{"formula": "rock-salt CsF", "sg": "Fm-3m", "case": "(100) face, CsF-terminated, with CsF beneath", "xc": "r2SCAN meta-GGA", "outward relaxation of surface F atoms relative to the slab center [Å]": -0.08, "outward relaxation of surface Cs atoms relative to the slab center [Å]": 0.00}
{"formula": "Mg4(CN2)N2", "sg": "Pnma", "case": "(001) face, Mg-terminated, with N beneath, from the bulk band edges", "xc": "r2SCAN meta-GGA", "IP [eV]": 3.47}
{"formula": "CuInSeS", "sg": "Cc", "case": "(010) face, CuS-terminated, with In beneath", "xc": "r2SCAN meta-GGA", "γ_surf [J m⁻²]": 0.47}
{"formula": "Tl2Nb6VCl18", "sg": "R-3", "case": "(01-12) face, Tl-terminated, with Cl beneath", "xc": "r2SCAN+U", "γ_surf [J m⁻²]": 0.21}
{"formula": "Te2SeO7", "sg": "Pmn21", "case": "Mn on Te's site, in equilibrium with the phases into which the crystal would decompose", "xc": "r2SCAN+rVV10 with HSE06 band edges", "remark": "further charges may be stable", "formation energy at the VBM for charge state +3 [eV]": 1.82, "formation energy at the VBM for charge state +2 [eV]": 1.58, "formation energy at the VBM for charge state 0 [eV]": 1.53, "formation energy at the VBM for charge state -1 [eV]": 3.48, "formation energy at the VBM for charge state -2 [eV]": 5.91, "formation energy at the VBM for charge state -3 [eV]": 9.14}
{"formula": "Ca9Ge3N2", "sg": "P-3m1", "case": "(10-10) face, terminated by 2 Ca, with CaGeN, 2 Ca and CaGeN beneath", "xc": "r2SCAN meta-GGA", "work function [eV]": 3.01}
{"formula": "cubic BaCl2", "sg": "Fm-3m", "case": "(111) surface, ending in Cl over Ba, from the bulk band edges", "xc": "HSE06 hybrid DFT", "conduction band minimum below the vacuum level [eV]": 1.21}
{"formula": "CsKZrS3", "sg": "C2/c", "case": "point defect Ba(K), under the most favorable growth conditions for the defect", "xc": "r2SCAN+rVV10 with HSE06 band edges", "remark": "further charges may be stable", "formation energy at the VBM for charge state +1 [eV]": -1.61, "formation energy at the VBM for charge state 0 [eV]": 0.69}
{"formula": "Cu2GaAlSe4", "sg": "I-4", "case": "(101) face, Cu-terminated, with Se, Cu, Se and Al beneath, from the bulk band edges", "xc": "HSE06 hybrid DFT", "conduction band minimum below the vacuum level [eV]": 3.93}
{"formula": "BaLa2In2O7", "sg": "P4_2/mnm", "case": "point defect Zr(La), under the most favorable growth conditions for the defect", "xc": "r2SCAN with HSE06 band edges", "formation energy at the VBM for charge state +1 [eV]": -0.92, "formation energy at the VBM for charge state -1 [eV]": 6.40}
{"formula": "CaCrO4", "sg": "I4_1/amd", "case": "point defect Y(Ca)", "xc": "r2SCAN with HSE06 band edges", "remark": "further charges may be stable; Its formation energy is below zero at every Fermi level, so either the crystal takes up this defect in bulk, or a competing phase that would limit it isn't listed", "photoluminescence linewidth at 300 K for recombination of a valence-band hole with the defect in charge state 0 [eV]": 0.62}
{"formula": "TcP3", "sg": "Pnma", "xc": "r2SCAN meta-GGA", "E_above_hull [meV atom⁻¹]": 0.0, "cohesive energy (E_coh) [eV atom⁻¹]": 4.63, "ρ [g/cc]": 5.14}
{"formula": "Ba2CaTe3", "sg": "P-3m1", "case": "point defect Te(i), under the most favorable growth conditions for the defect", "xc": "r2SCAN+rVV10 with HSE06 band edges", "midgap formation energy [eV]": 0.82}
{"formula": "AlN", "case": "point defect Li(Al)", "xc": "HSE06 hybrid DFT", "(+/0) charge transition level above the VBM [eV]": 0.48, "(+/0) charge transition level below the CBM [eV]": 5.12, "(0/−) charge transition level above the VBM [eV]": 1.10, "(0/−) charge transition level below the CBM [eV]": 4.50, "(−/2−) charge transition level above the VBM [eV]": 1.81, "(−/2−) charge transition level below the CBM [eV]": 3.79}
{"formula": "Sb2AsSe2", "sg": "C2/m", "xc": "r2SCAN+rVV10", "monolayer electron affinity χ [eV]": 3.60, "geometric thickness of one layer (without vdW radii) [Å]": 2.68, "basal spacing of the crystal [Å]": 5.57, "closest interlayer contact distance [Å]": 3.53}
{"formula": "Zr2MnPd", "sg": "P4/mmm", "case": "point defect v(Zr)[0], Zr-rich limit", "xc": "r2SCAN meta-GGA", "energy of formation with atoms fixed at their unrelaxed positions [eV]": 2.64, "Δμ_tot [μB]": 3.2}
{"formula": "CuSbS3", "sg": "No. 148", "case": "Tb incorporated on the Cu sublattice", "xc": "r2SCAN+rVV10 with HSE06 band edges", "remark": "further charges may be stable; 4f levels left out", "(2+/+) charge transition level above the VBM [eV]": 0.83, "(2+/+) charge transition level below the CBM [eV]": 0.04, "(+/0) charge transition level above the VBM [eV]": 0.86, "(+/0) charge transition level below the CBM [eV]": 0.01}
{"formula": "ferroelectric orthorhombic HfO2", "case": "N(O)-Si(Hf) complex", "xc": "PBE0", "remark": "some electrons of N_O–Si_Hf(-3) may be the host's own; N_O–Si_Hf(-6) may not be converged; some electrons of N_O–Si_Hf(-6) may be the host's own", "(3−/6−) charge transition level above the VBM [eV]": 6.19}
{"formula": "AuRhS2", "sg": "R-3m", "case": "(11-20) face, AuRhS2-terminated, with AuRhS2 beneath, from the bulk band edges", "xc": "r2SCAN meta-GGA", "conduction band minimum below the vacuum level [eV]": 4.93}
{"formula": "RbNa2BO3", "sg": "Pmmn", "case": "point defect v(O), 4f position, fractional coordinates 0.54, 0.25, 0.66", "xc": "r2SCAN with HSE06 band edges", "remark": "further charges may be stable", "(2+/+) charge transition level above the VBM [eV]": 1.74, "(2+/+) charge transition level below the CBM [eV]": 3.11, "(+/0) charge transition level above the VBM [eV]": 2.73, "(+/0) charge transition level below the CBM [eV]": 2.12}
{"formula": "Cu3VTe3S", "sg": "R3m", "case": "(11-20) face, CuTe-terminated, with CuVTeS beneath, from the bulk band edges", "xc": "r2SCAN meta-GGA", "conduction band minimum below the vacuum level [eV]": 3.72}
{"formula": "K2NiF4-type Rb2MgF4", "case": "(116) face, RbF-terminated, with a half layer of F and Mg beneath", "xc": "r2SCAN meta-GGA", "occupied surface-state energy relative to the VBM [eV]": 0.53, "mean in-plane tensile surface stress [N/m]": 0.1}
{"formula": "SrHfSi3O9", "sg": "P-6c2", "case": "point defect N(O), 6k site at (0.42, 0.29, 0.25), growth conditions most favorable to the defect", "xc": "r2SCAN with HSE06 band edges", "remark": "further charges may be stable", "midgap formation energy [eV]": 1.85}
{"formula": "Ag2GeSe2S", "sg": "Cmc2_1", "case": "(100) face, Se-terminated, with Ag beneath", "xc": "r2SCAN+rVV10", "γ_surf [J m⁻²]": 0.25}
{"formula": "Si2ON2", "sg": "Cmc2_1", "case": "point defect As(Si), under the most favorable growth conditions for the defect", "xc": "r2SCAN with HSE06 band edges", "remark": "further charges may be stable", "midgap formation energy [eV]": 4.40}
{"formula": "scheelite LuVO4", "case": "vanadium-on-Lu antisite defect, under the most favorable growth conditions for the defect", "xc": "r2SCAN with HSE06 band edges", "remark": "further charges may be stable", "midgap formation energy [eV]": 1.37}
{"formula": "SrLa2IrO6", "sg": "P21/c", "case": "(10-1) surface, ending in O over O and O", "xc": "r2SCAN meta-GGA", "local moment on the iridium atoms nearest the surface [μB]": 0.42}
{"formula": "zinc-blende BN", "case": "Ru(i) migration, singly positive, unpaired electrons: 1", "xc": "RPA+ on r2SCAN's orbitals", "remark": "this method missed its lab check", "activation energy for 3D migration [eV]": 2.06}
{"formula": "Lu3AlO6", "sg": "R-3", "case": "(21-34) face, LuO-terminated, with LuO2 beneath, from the bulk band edges", "xc": "r2SCAN meta-GGA", "conduction band minimum below the vacuum level [eV]": 0.53}
{"formula": "Cu2MgO4", "sg": "I4_1/a", "case": "point defect Al(Mg)", "xc": "r2SCAN with HSE06 band edges", "(+/0) charge transition level above the VBM [eV]": 2.00, "(+/0) charge transition level below the CBM [eV]": 0.12}
{"formula": "Ca3PdAg2", "sg": "P4/mmm", "case": "(103) face, Ca3PdAg2-terminated, with Ca3PdAg2 beneath", "xc": "r2SCAN meta-GGA", "mean in-plane tensile surface stress [N/m]": 0.5}
{"formula": "Cd3BeTe4", "sg": "I-42m", "case": "(110) face, Te-terminated, with 2 Cd beneath, from the bulk band edges", "xc": "HSE06 hybrid DFT", "conduction band minimum below the vacuum level [eV]": 3.60}